compound & symmetry & case & method & remark & top zone-centre optical mode [cm-1] \\
\hline
Pd$_2$In & #12 & - & hybrid DFT (HSE06) & without LO-TO splitting & 194 \\
Ba2SrTi3O9 & Amm2 & - & rigid-ion Morse (force field) & doubtful; without LO-TO splitting & 695 \\
Ta$_3$Nb$_5$N$_8$ & #187 & P$\bar{6}$m2 configuration, 19% heteroatomic pairs & MACE-MPA-0 (machine-learned potential) & without LO-TO splitting & 568 \\
Pd$_6$NiAg & #123 & - & MACE-MPA-0 (machine-learned potential) & without LO-TO splitting & 198 \\
MgHgCdS3 & P3m1 & - & DFT-PBEsol & without LO-TO splitting & 346 \\
Cr$_3$W$_3$Ge$_2$ & #155 & - & hybrid DFT (HSE06) & without LO-TO splitting & 306 \\
In2TeSe & P63mc & - & vdW-DF2 & without LO-TO splitting & 183 \\
TiPtSi & #186 & - & DFT-PBEsol & without LO-TO splitting & 345 \\
HfTiNb$_2$Si$_4$ & #47 & - & MACE-MPA-0 (machine-learned potential) & without LO-TO splitting & 372 \\
Co4Pd5 & I4/mmm & - & SevenNet-0 (machine-learned potential) & without LO-TO splitting & 222 \\
Lu$_2$Bi$_4$O$_9$ & #12 & - & MACE-MPA-0 (machine-learned potential) & without LO-TO splitting & 568 \\
C$_4$H$_{12}$Cl$_2$CoN$_{20}$ & #104 & 8 GPa & DFT (r2SCAN) & without LO-TO splitting & 3596 \\
Mn5Fe6Si & Immm & - & MACE-MPA-0 (machine-learned potential) & without LO-TO splitting & 323 \\
CoIr$_2$In$_3$ & #164 & - & DFT-PBEsol & without LO-TO splitting & 188 \\
Nb$_6$FeSb$_2$ & #189 & - & MACE-MPA-0 (machine-learned potential) & without LO-TO splitting & 203 \\
La$_4$PdPtAl$_2$ & #25 & - & PET-OMat-S (machine-learned potential) & without LO-TO splitting & 265 \\
C$_2$H$_5$N$_7$O$_4$ & #14 & 1.5 GPa & rVV10 & without LO-TO splitting & 3300 \\
Ba$_2$MgBi$_2$ & #36 & - & PET-OMat-S (machine-learned potential) & without LO-TO splitting & 202 \\
C$_{12}$H$_4$I$_4$O$_2$S$_4$ & #2 & 4.5 GPa & PET-MAD-S 1.6+D3(BJ) (machine-learned potential) & without LO-TO splitting & 3243 \\
CaZnSSe & #186 & - & MACE-MPA-0 (machine-learned potential) & without LO-TO splitting & 307 \\
RbUF$_6$ & #148 & - & SevenNet-0 (machine-learned potential) & without LO-TO splitting & 557 \\
FeNi$_5$Pd & #44 & - & EAM (force field) & without LO-TO splitting & 295 \\
Ta$_3$Co$_4$Ge$_2$Si$_2$ & #71 & - & MACE-MPA-0 (machine-learned potential) & without LO-TO splitting & 441 \\
Li2UO4 & Cmmm & - & r2SCAN+D3(BJ) & without LO-TO splitting & 718 \\